r2SCAN ΔSCF gives a Hf atom (bonded to 7 O at 2.07 to 2.38 Å and 1 F at 2.61 Å; bonded to the added F; 3.4 Å into the amorphous HfO2 from the electrode's outer plane) at F on O's site (1.9 Å into the amorphous HfO2 from the electrode's outer plane) in a stack of TiN(001)/amorphous HfO2/TiN(001) with an excess of 5.2 O atoms nm⁻² (remark: atoms' shifts narrowly missed their lab check; one small model of the interface; the stack has a lower, rebuilt form; a final state screened by an electron from the metal, up to 1 eV under the poorly screened one; the oxide's binding energies are probably too high) a Fermi-referenced Hf 4f binding energy of the solid minus the vacuum-referenced value for HfF4 gas of -8.11 eV.